Calculated properties

HfPdGa in P-62m
functional: MACE-MPA-0 (machine-learned potential)
remark: doubtful: it relaxed to a cell whose proportions differ from the given one's by over 8%
Hill shear modulus: 51.61 GPa
polycrystalline Young's modulus (Hill): 138.6 GPa
single-crystal elastic constant C11: 233.4 GPa
single-crystal elastic constant C12: 110.7 GPa
single-crystal elastic constant C13: 129.9 GPa
single-crystal elastic constant C33: 148.2 GPa

ScPtAu7 in Imm2, orthorhombic
functional: SevenNet-0 (machine-learned potential)
Hill shear modulus: 12.25 GPa
polycrystalline Young's modulus (Hill): 35.66 GPa
Poisson's ratio νH in the Hill approximation: 0.455
aggregate compressional wave velocity VP: 2.986 km/s
transverse wave speed cT in a polycrystalline solid: 0.857 km/s
Debye temperature from elastic constants: 111.2 K